Simulation summary

Within DFT (r2SCAN), a Zn atom (bonded to 4 O; 3.22 Å from the defect) at interstitial H (charge -1; as H on metal; nearest metals Zn at 1.7 Å, Ga at 1.8 Å, Zn at 2.2 Å, Zn at 3.0 Å and Zn at 3.1 Å) in amorphous Ga-Zn-O with Ga:Zn = 1:5 (remark: not checked against measurements; a learned potential made the glass; usually not the lowest form at this charge; without the cell's charged background, about 0.2 eV higher per unit of positive charge; with the core hole its sign may differ) is found to have a Zn 1s binding energy shift in the initial-state approximation, relative to the Zn mean in the pristine film of -0.02 eV and an initial-state contribution to the Zn 1s binding energy shift, referenced to the same atom with no defect present of 0.01 eV.